## AlTeBr (space group Pbca)
a calculation of effective masses (r2SCAN on HSE06+D3's structure, without spin-orbit coupling) results
absolute CBM offset between spin channels: 0.00 eV
vertical energy gap from the conduction band edge to the next band up: 0.06 eV
minimum splitting between the top two valence bands near the VBM: 0.00 eV
smallest principal effective mass of holes: 1.28 m_0
effective hole mass mh* along the direction of largest mass: 3.83 m_0
absolute VBM offset between spin channels: 0.00 eV